DFT results

Experimentally, Ru2Si3 (P-4c2) has a band gap of 0.44 eV (tetragonal, high-temperature phase, above 1200 K, high-temperature resistivity).
Q: What does PBEsol give for tetragonal Ru$_{2}$Si$_{3}$?
A: The calculated bandgap is 0.36 eV.

Q: What does r2SCAN give for the (110) surface of WCu4Al3 (P4/mmm) (3.9 Å film)?
A: The average nearest-neighbor distance ⟨d$_{NN}$⟩ is 2.485 Å, the film thickness measured between the outermost atomic centers is 2.405 Å and the shortest nearest-neighbor distance is 2.447 Å.